| compound | space group | case | theory | lattice strain Δd/d0 of the (0001) planes [%] |
|---|---|---|---|---|
| In5GaAlP7 | R3m | -1.2% biaxial strain in the (0001) plane | r2SCAN | 0.642 |